Calculated properties

Formula, Symmetry, Functional, Remark, Total magnetic moment per atom [μB per atom]
La3Ga3Al2SnO14, No. 150, r2SCAN meta-GGA, -, 0.00
CuScSe2 (copper scandium selenide), No. 164, r2SCAN+rVV10, -, 0.00
hypochlorous anhydride, No. 44, rev-vdW-DF2, -, 0.00
Ru-Ti-Sn compound Ru2TiSn, No. 139, r2SCAN+rVV10, -, 0.00
Nb-W compound NbW7, No. 123, r2SCAN meta-GGA, -, 0.00
paraelectric LiNbO3, R-3c, HSE06 hybrid DFT, -, 0.00
LiGaCr4O8 (lithium gallium chromium oxide), No. 216, r2SCAN+U, -, 0.00
Mn3Sb (manganese antimonide), No. 63, r2SCAN meta-GGA, -, 0.00
AlTiO3, C2, r2SCAN+U, -, 0.00
NaSnAs (sodium tin arsenide), No. 160, HSE06+D3, -, 0.00
NaBa3RuS6 (sodium barium ruthenium sulfide), No. 167, r2SCAN meta-GGA, -, 0.00
GeSb4S7, P-3m1, HSE06+D3, -, 0.00
Ba-Ag-Bi compound Ba2AgBi, No. 63, r2SCAN+rVV10, -, 0.00
Ti4Ge2N7, No. 164, r2SCAN+rVV10, -, 0.00
Sr2HgTaO6 (strontium mercury tantalum oxide), No. 2, r2SCAN+D3, the magnetic order is undecided, 0.08
gallium orthovanadate, No. 9, r2SCAN meta-GGA, -, 0.00
CeHf7O16 (cerium hafnium oxide), No. 111, r2SCAN meta-GGA, -, 0.00
CuSnF6, P-1, r2SCAN+U, -, 0.00
Fe4Co3Al, Im-3m, r2SCAN meta-GGA, -, 2.12
NiIrSi (nickel iridium silicide), No. 216, r2SCAN meta-GGA, -, 0.00
HfTi2C3 (hafnium titanium carbide), No. 164, r2SCAN meta-GGA, -, 0.00
PdIBr, P212121, r2SCAN meta-GGA, -, 0.00
BaAgCuSiTe4, No. 82, r2SCAN meta-GGA, -, 0.00
C29H4, No. 164, r2SCAN+rVV10, -, 0.00
LiMg2N2 (lithium magnesium nitride), No. 164, r2SCAN meta-GGA, -, 0.20
GeSiSe2, No. 11, r2SCAN+rVV10, -, 0.00
SnNb2O4 (tin niobium oxide), No. 160, r2SCAN+rVV10, -, 0.00
KTlY2Hg2Te6, No. 59, r2SCAN meta-GGA, -, 0.00
YB, R-3m, r2SCAN+rVV10, the magnetic order is undecided, 0.06
HgGaAlSiAs4, No. 7, HSE06 hybrid DFT, -, 0.00
RhIrSb6, C2/m, r2SCAN meta-GGA, -, 0.00
Pt2TiO6, Pnnm, r2SCAN meta-GGA, -, 0.00